Calculated properties

Crystal, System, Theory, Remark, Result
Bi at the Σ11 (332)[1-10] symmetric tilt grain boundary in bcc Mo, one solute atom per 0.93 nm², r2SCAN, this method missed its lab check, segregation energy from a substitutional site in bulk Mo (negative if bound) (most stable site) -1.41 eV
the gas-phase ligand exchange AlH(CH3)2 + BBr3 → AlH(CH3)Br + BBr2CH3, -, PW6B95-D3(BJ)//ωB97X-D3(BJ), not checked against measurements, reaction enthalpy at 298 K -118.3 kJ/mol
Nb atom occupying an Ta site in amorphous Ir45Ta55, mean over sites, RPBE on r2SCAN geometries, not checked against measurements; a learned potential made the glass; only 2 sites gave a value, substitution energy (against bulk Nb and bulk Ta) 0.11 eV
amorphous In-Ga-Zn oxide (In:Ga:Zn = 5:1:6), "O atom (bonded to 2 In and 2 Zn; 3.59 Å from the defect) (the higher in coupling of 2 such) at interstitial H (charge -1; as a hydroxyl; nearest metals Zn at 2.3 Å, Zn at 2.4 Å, Zn at 2.5 Å, In at 2.5 Å and Zn at 2.8 Å)", r2SCAN, "such values missed their lab check; a learned potential made the glass; it may ionize in a larger cell; metals trap two of the electrons, and in HSE06 such forms are almost never as stable as charge +1", quadrupole coupling C_Q of ¹⁷O 2.65 MHz; field-gradient asymmetry η 0.52